First-principles data

Formula  Symmetry  Case  Theory  Remark  Result
CdTe  -  Te-site F, charge +1, C2v symmetry, local vibrational mode: the 2nd highest of 2  r2SCAN meta-GGA  -  share of the mode's kinetic energy (on the defect's F) 0.68; share of the mode's kinetic energy (on a Cd 2.21 Å from the defect's F, the higher in share of 2 such) 0.15; share of the mode's kinetic energy (on a Cd 2.21 Å from the defect's F, the lower in share of 2 such) 0.15; angle of the motion from a ⟨100⟩ direction (for the defect's F) 0 degrees
SiH3SiH2SiH2 adsorbed on Si-terminated PtSi(011) (axes b < a < c) precovered with 15.8 Si per nm²  -  1.58 nm² cell  optB88-vdW//rev-vdW-DF2  the same calculation in rev-vdW-DF2 missed its lab check on clean surfaces; the surface itself rearranges; the layer rearranges into a lower form than its reference; the search may have missed a lower arrangement of the layer  formation energy (against SiH4(g) and H2(g)) -1.28 eV; change in adsorption energy from the clean surface (positive if weaker) -0.20 eV
reaction Ni2Al3(s) + Ni(CH2CHCH2)2(g) → 3 NiAl(s) + 7/2 C(s) + 5/2 CH4(g)  -  -  optB88-vdW//rev-vdW-DF2  this method missed its lab check, putting depositions too far uphill  electronic reaction energy -4.60 eV; reaction free energy with each gas at 1 bar (200 °C) -5.43 eV; reaction free energy with each gas at 1 bar (300 °C) -5.59 eV; reaction free energy with each gas at 1 bar (400 °C) -5.74 eV
near-interface N vacancy in HfO2/GaN(0001)  -  3.5 Å into the GaN from interface 2, the N face, (000-1), of GaN against HfO2, at a site bonded to 4 Ga  HISS  one site in one model; the same calculation in HSE06 missed its lab check  effective correlation energy U (charge +2) -0.11 eV; effective correlation energy U (charge +1) 2.69 eV; effective correlation energy U (charge 0) -0.30 eV
the reaction CH3CH2I* → CH2CH2I* + H* on Rh(111) precovered with 1.3 hfac per nm²  -  1.57 nm² cell, hfac: hexafluoroacetylacetonate  harmonic transition-state theory on r²SCAN+rVV10//rev-vdW-DF2  the same calculation in rev-vdW-DF2 missed its lab check on clean surfaces' barriers; the slab's lower magnetic state isn't used; further bonds break past the saddle  log10 of the forward rate constant in s⁻¹ (200 °C) 6.2; log10 of the forward rate constant in s⁻¹ (300 °C) 7.3; log10 of the forward rate constant in s⁻¹ (400 °C) 8.1
reaction NiCp2(g) + 10 NH3(g) → Ni(s) + 10 HCN(g) + 15 H2(g)  -  -  optB88-vdW//rev-vdW-DF2  this method missed its lab check, putting depositions too far uphill  electronic reaction energy 18.10 eV; reaction free energy with each gas at 1 bar (200 °C) 5.70 eV; reaction free energy with each gas at 1 bar (300 °C) 3.84 eV; reaction free energy with each gas at 1 bar (400 °C) 1.93 eV
the reaction HfH(NH2)CpCl* → Hf(NH2)CpCl* + H* on Hf/N-terminated HfN(100)  -  -  RPBE//rev-vdW-DF2  this method puts whole depositions too far uphill  reaction energy (each species adsorbed separately) 0.61 eV
clean Ti(0001) surface  -  reacted EtSH (split into C2H5S (on Ti) and H (on Ti)), coverage 0.84 per nm²  r²SCAN on r²SCAN+rVV10 geometries  other products may be lower  work function with the adsorbate 3.93 eV
H_i near the Si3N4/GaN interface, both polar faces of GaN  -  2.7 Å into the amorphous Si3N4 from interface 1, the Ga face, (0001), of GaN against Si3N4, bonded to 1 N at charge +2, bonded to 1 Si at charge -1  HSE06 hybrid DFT  one site in one model; a metastable level; the H stays a proton, with its electrons on the stack's own atoms; its depth differs with its charge; this method missed its lab check  transition level above valence band of GaN (0/-1) 2.59 eV; transition level below conduction band of GaN (0/-1) 0.62 eV; transition level above valence band of amorphous Si3N4 (0/-1) 2.14 eV; transition level below conduction band of amorphous Si3N4 (0/-1) 2.31 eV
hexagonal La2O3  P-3m1  vanadium (V, which isn't a vacancy) on La's site, net spin 3 μB at charge -1 and 4 μB at charge -2, in a metastable form at charge -1  r2SCAN meta-GGA  it has rearranged away from the named sites  mass-weighted displacement ΔQ between the charge states (-1/-2) 2.93 amu^½ Å; largest displacement of an atom between the charge states (-1/-2) 0.29 Å
the gas-phase dissociative ionization e⁻ + Al(CH2tBu)Cl2 → AlCl2⁺ + CH2tBu + 2 e⁻  -  -  CCSD(T)//ωB97X-D3(BJ)  not checked against measurements  thermochemical threshold energy at 0 K 11.28 eV
a-InGaZnO4 obtained at a quenching rate of 3 K ps⁻¹  -  H atom (neighbours Zn at 1.72 Å (which has 4 O), In at 1.96 Å (5 O); nearest O at 2.58 and 2.58 Å) at an O vacancy with one H 4.4 Å away (charge +1; as H on metal; the missing O was bonded to 2 Ga and 1 Zn; the metals nearest to the vacant site are Ga at 1.8 Å, Ga at 2.0 Å, Zn at 2.7 Å, Zn at 2.9 Å and Zn at 3.2 Å)  LAK on r²SCAN geometries  such values missed their lab check, which had only other elements; a learned potential made the glass  quadrupole coupling C_Q of ²H 0.037 MHz; field-gradient asymmetry η 0.62
clean Si(001)-2×1, strained by +3.0% in its plane  -  reaction In (second layer) + Si (top layer) → In (top layer) + Si (second layer) (direct exchange between the top two layers; the two bonded atoms swap places directly, with no adatom or vacancy to help), 2.51 nm² cell  r²SCAN+rVV10  not checked against measurements; a bare dimer is flat rather than buckled in some state; its electronic state is in doubt; on this stretched face a flat dimer may be lower  activation barrier 1.19 eV; reverse barrier 1.93 eV
Ge4Se3S  P-1, no. 2  Li at an interstitial site, an ordered alloy  r²SCAN+rVV10  -  Bader charge of the Li atom (defect charge +1) 0.87 e
the aqueous cleavage of the Si-Si bond of SiF3-SiH2F (a cluster model of silicon) by HF  -  3 further explicit waters, etchant at 1 mol/L, associative path  ωB97M-V/SMD//B3LYP-D4  this method missed its lab check; the change with temperature is unreliable  Gibbs energy barrier at 80 °C (largest rise from the reactants or any minimum reached first, even off the path) 101.1 kJ/mol; log10 of the Eyring rate per bond in s⁻¹ (80 °C, 1 mol/L of etchant) -2.1
alpha-Al2O3  -  Hf–H defect pair (Hf(Al)–H(i)), net spin 0 μB at charge +2 and 1 μB at charge +1, in a metastable form at charge +1  DD-r²SCAN + one-dimensional multiphonon theory with HSE06 coupling  one charge is never the lowest (negative U); the pair isn't bound at some charges; from an extrapolated curve; such values missed their lab check badly, and real capture can be far faster  direct multiphonon capture cross-section at 300 K (electron capture at charge +2) 2.8e-16 cm²
single Na adatom on Cl-terminated Si(111) (one Cl per surface Si atom)  -  -  transition-state theory on PBEsol with r²SCAN+rVV10's prefactor  the same calculation in r2SCAN+rVV10 missed its lab check on barriers; only a scale, as the barrier is under 3 kT  rate per path of hopping in the easiest direction (400 °C) 3.2e+11 s⁻¹
Si28B6P4O75 model of BPSG with three B and two P for every 14 Si  -  reaction P-O + H2S → P-SH + H-O of one molecule with one P-O bond, at one 1.59 Å bond picked as typical, with the attacked P bonded to 4 O, and the leaving O to 1 P and 1 Si at an angle of 129° to the bond  r²SCAN on r²SCAN+rVV10 geometries  the same calculation in r2SCAN+rVV10 missed its lab check on reaction energies; the glass is a bond-switching model  reaction energy (from the free gas and the empty glass, negative if favourable) 0.95 eV
a 2-atom Bi cluster on Ru(0001), with a full layer of H in fcc hollows  -  lowest form found, unreacted with the surface  r²SCAN+rVV10  this method missed its lab check  binding energy per atom against free atoms (positive if bound) 2.92 eV
hydrogen interstitial defect in a-In-Sn-O, In/Sn = 5/1  -  charge -1, as a hydroxyl whose O is bonded to Sn at 2.14 Å, In at 2.20 Å, with the next O 1.88 Å from H  r2SCAN meta-GGA  a learned potential made the glass; this method's wavenumbers just missed their lab check  harmonic O-H stretch wavenumber 3356 cm-1; O-H bond length 0.986 Å; Bader charge of H 0.62 e
near-interface C dangling bond (3 × Si back bonds) with SH added, SiO2 on polar 4H-SiC faces  -  1.0 Å into the 4H-SiC from interface 2, the C face, (000-1), of 4H-SiC against SiO2  r2SCAN meta-GGA  one site in one model; its depth differs with its charge; this method missed its lab check  S-H bond length (charge state 0) 1.340 Å; harmonic S-H stretch wavenumber (charge state 0) 2635 cm-1; anharmonic S-H stretch wavenumber (charge state 0) 2514 cm-1; harmonic S-D stretch wavenumber (charge state 0) 1892 cm-1; anharmonic S-D stretch wavenumber (charge state 0) 1830 cm-1
gas-phase ligand exchange Cu(dmap)2 + SiH2I2 → Cu(dmap)I + SiH2IOCH(CH2N(CH3)2)(CH3)  -  dmap: 1-dimethylamino-2-propoxide  ωB97M-V//ωB97X-D3(BJ)  not checked against measurements  reaction enthalpy at 298 K -71.6 kJ/mol; Gibbs energy of reaction at 100 °C and 1 bar -80.3 kJ/mol; Gibbs energy of reaction at 200 °C and 1 bar -82.5 kJ/mol; Gibbs energy of reaction at 300 °C and 1 bar -84.6 kJ/mol; Gibbs energy of reaction at 400 °C and 1 bar -86.7 kJ/mol
interstitial Si near the interface of SiO2 on Si(001) (model 3)  -  5.4 Å into the Si from interface 1, bonded to 4 Si at charge +2, bonded to 4 Si at charge -1  HSE06 hybrid DFT  one site in one model; its depth differs with its charge  net spin moment (charge state +1) 1 μB; length of the Si atom's shortest bond, to Si (charge state +1) 2.413 Å; intrinsic atomic orbital (IAO) charge of the Si atom (charge state +1) 0.07 e; largest Hirshfeld spin of one atom, on Si (charge state +1) 0.20 μB
the reaction SiF3N(CH3)2* → N(CH3)2* + SiF3* on Si-terminated ZrSi2(021) (axes c < a < b)  -  -  RPBE//rev-vdW-DF2  not checked against measurements  reaction energy (each species adsorbed separately) -0.67 eV
NiAl(110)/Pca2_1-ZrO2(001)/NiAl(110) heterostructure under short-circuit boundary conditions  -  8 cation planes thick, CsCl-type NiAl strained to fit the film, abrupt single-domain model, polarization counted from cubic fluorite  LDA on r²SCAN+rVV10 geometries  not checked against measurements; the electrode is strained by up to 7.8%; an electrode reconstructed  out-of-plane electric field in the film (negative if it opposes the polarization) -1.0 MV/cm
single interstitial Ge atom in a-Si4O5N2  -  charge 0, mean over cells' lowest sites  HSE06 on r²SCAN geometries  not checked against measurements; a learned potential made the glass  solution energy (against a free Ge atom) -2.36 eV
H-terminated 4H-SiC(000-1) (one H per surface C atom)  -  etch step (*Si)3CH + HF(g) → (*Si)3CF + H2(g) (HF replacing H), 0.98 nm² cell  transition-state theory on HSE06-D3(BJ)//r²SCAN+rVV10  r2SCAN+rVV10 missed its lab check on barriers; on the hexagonally stacked one of this polytype's two terraces  log10 of the rate of crossing the barrier in s⁻¹ (from the gas at 1 Torr, per free site, 25 °C) -62.4; log10 of the rate of crossing the barrier in s⁻¹ (from the gas at 1 Torr, per free site, 250 °C) -33.9; log10 of the rate of crossing the barrier in s⁻¹ (from the gas at 1 Torr, per free site, 600 °C) -18.5; log10 of the rate constant of crossing the barrier in s⁻¹ (from the adsorbed state, 25 °C) -56.6; log10 of the rate constant of crossing the barrier in s⁻¹ (from the adsorbed state, 250 °C) -27.0
amorphous SiO2 with 4.1 Si-CH3 per nm²  -  C atom (in C12H28HfO4; bonded to 3 H and C; one of 8 alike) of reacted Hf(OiPr)4 (split into C9H21HfO3 (on O) and C3H7O (on Si)), coverage 0.34 per nm²  r²SCAN on r²SCAN+rVV10 geometries  one small patch, and a learned potential made the glass; other products may be lower  Bader charge of C (ground state) -0.03 e; Bader charge of C (with the core hole, counting its charge) -1.10 e; adsorbate's gain of Bader electrons with the core hole (which overstates the charge transfer) 0.06; range of the initial-state C 1s shifts over the like atoms (highest less lowest) 0.68 eV
AgCl (bulk)  Fm-3m  etch reaction AgCl(s) + Hhfac(g) → Ag(hfac)(g) + HCl(g)  HSE06-D3(BJ)//r²SCAN+rVV10  only r2SCAN+rVV10 has a lab check's verdict  overall reaction energy per atom removed 2.82 eV
decomposition of C2H5* into CH3CH* and H* over Si/Ti-terminated TiSi2(131) in the C54 phase (lattice constants ordered a < b < c)  -  -  optB88-vdW//rev-vdW-DF2  the same calculation in rev-vdW-DF2 missed its lab check  activation barrier from the adsorbed reactant 0.73 eV
near-interfacial V_O defect containing 2 added F atoms, m-HfO2(001) on a-SiO2  -  0.7 Å into the monoclinic HfO2 from interface 1  r2SCAN meta-GGA  one site in one model; includes a wider rearrangement of the stack; not checked against measurements  binding energy (positive if bound) relative to 2 free F atoms (charge +2 before and after) 6.54 eV; binding energy (positive if bound) relative to 2 free F atoms (Fermi level at the VBM of monoclinic HfO2) 6.54 eV
silicon vacancy near the interface of HfO2/SiO2 on the (110) surface of Si  -  4.4 Å into the Si from interface 1, the upper (110) face of Si against SiO2, at a site bonded to 4 Si, Fermi level at the VBM of Si, against Si  HSE06 hybrid DFT  one site in one model; a nearby site is lower; a lower state of another sort isn't counted; not checked against measurements  formation energy (charge +1) 3.75 eV; formation energy (charge 0) 3.77 eV; formation energy (charge -2) 5.42 eV